First-principles data

amorphous SiO2 with 4.1 OH per 100 Å² of surface, HfCl4 adsorbed on a full inhibitor layer of pivalic acid (bound by tBuCOOH + OH* → C5H9O2* + H2O; 2.8 per nm²), 1.45 nm² cell / ωB97M-V//r2SCAN+rVV10 (remark: not checked against measurements; one patch of a glass that a learned potential made; the slab has a lower form) / E_ads of the molecule (negative = bound) -1.34 eV
bare Ru(0001), tetrakis(dimethylamido)hafnium adsorbed on a full inhibitor layer of 1,3-dimethylimidazol-2-ylidene (bound by IMe → C5H7N2* + ½ H2; 3.8 per nm²), 1.57 nm² cell / r2SCAN+rVV10 (remark: not checked against measurements) / E_ads of the molecule (negative = bound) -0.74 eV
clean W(110), HfCl4 adsorbed on a full inhibitor layer of butyltrihydroxysilane (bound by Si(nBu)(OH)3 → SiC4H11O3* + ½ H2; 5.4 per nm²), less one molecule per cell,, 1.48 nm² cell / rev-vdW-DF2//r2SCAN+rVV10 (remark: not checked against measurements; the reference layer relaxed to a lower form) / E_ads of the molecule (negative = bound) -0.32 eV
bare TiN(100), bis(ethylbenzene)molybdenum adsorbed on a full inhibitor layer of aniline (bound by aniline → C6H6N* + ½ H2; 4.5 per nm²), less one molecule per cell,, 1.78 nm² cell / r2SCAN+rVV10 (remark: not checked against measurements; a structure isn't fully relaxed) / E_ads of the molecule (negative = bound) -0.82 eV
amorphous Si3N4 surface with 4.3 NH2 nm⁻² and 4.3 NH nm⁻², tetrakis(dimethylamido)hafnium adsorbed on a full inhibitor layer of acetylacetone (enol) (bound by Hacac + NH2* → C5H7O2* + NH3; 3.4 per nm²), less one molecule per cell,, 1.16 nm² cell / ωB97M-V//r2SCAN+rVV10 (remark: not checked against measurements; one patch of a glass that a learned potential made; the slab has a lower form) / E_ads of the molecule (negative = bound) -1.11 eV
hydroxylated (-111) surface of monoclinic HfO2 with terminal and bridging OH coverages of 2.3 and 2.3 nm⁻², respectively, aniline adsorbed, 1.31 nm² cell / HSE06-D3(BJ)//r2SCAN+rVV10 (remark: not checked against measurements) / E_ads of the molecule (negative = bound) -1.76 eV
amorphous Al2O3 with 7.2 OH per nm², (benzene)(1,3-cyclohexadiene)ruthenium adsorbed, 1.11 nm² cell / HSE06-D3(BJ)//r2SCAN+rVV10 (remark: not checked against measurements; includes a surface proton's move; one patch of a glass that a learned potential made; the slab has a lower form) / E_ads of the molecule (negative = bound) -1.10 eV
clean Cu(111), RuO4 adsorbed on a full inhibitor layer of ethanethiol (bound by EtSH → C2H5S* + ½ H2; 6.1 per nm²), 1.48 nm² cell / rev-vdW-DF2//r2SCAN+rVV10 (remark: not checked against measurements; the adsorbed precursor is ionized, so this holds only at about one per cell) / E_ads of the molecule (negative = bound) -0.85 eV
clean Mo(110), pyridine adsorbed, 1.12 nm² cell / RPBE//r2SCAN+rVV10 (remark: not checked against measurements) / E_ads of the molecule (negative = bound) -1.28 eV
p(2×2) asymmetric-dimer structure of clean Ge(100), SiH2Cl2 adsorbed, 1.28 nm² cell / HSE06-D3(BJ)//r2SCAN+rVV10 (remark: not checked against measurements) / E_ads of the molecule (negative = bound) -0.67 eV